According to HSE06 hybrid DFT, CaAgGaAl2 in I4mm, tetragonal (remark: without LO-TO splitting) has a highest phonon wavenumber at q = 0 (without LO–TO splitting) of 267 1/cm.
According to HSE06 hybrid DFT, RbIBr2 in R-3m, rhombohedral has a CBM effective mass of 0.77 mₑ.
At the optB86b-vdW level, Ba2YZrO6 in C2/m, monoclinic shows a calculated bandgap energy of 0.00 eV.
At the rVV10 level, VWS2Te2 in P-6m2, hexagonal shows a lowest zone-centre optic mode frequency (negative when imaginary) of 30.70 1/cm.